Simulation summary

Within r2SCAN+rVV10, acetylacetone (enol) adsorbed on fluorinated monoclinic HfO2(001), with 7.6 bridging F per nm² (adsorbed without dissociation, 0.95/nm²) (remark: one of several forms of this termination; the surface is metastable, as it has a lower form) is found to have a shortest interfacial O-Hf bond, adsorbate O to substrate Hf of 2.20 angstrom, a largest Δr(O–H) upon adsorption of -0.039 angstrom, a largest Δr(C–O) upon adsorption of 0.023 angstrom and a largest C-C bond length change upon adsorption of -0.018 angstrom.